Calculated properties

| Compound | System | Theory | r(Zr–O_leaving) [Å] | Modulus of the imaginary frequency ωi [cm⁻¹] |
|---|---|---|---|---|
| transition state for hydrolytic cleavage of the Zr-O bond of the Zr(OH)3-OZr(OH)3 cluster of ZrO2 under acid attack by H3O⁺ in water | 1 further explicit water, etchant at 1 mol/L, hydrolysis; at this point: Zr-O breaks | B3LYP-D4/C-PCM | 3.061 | 106 |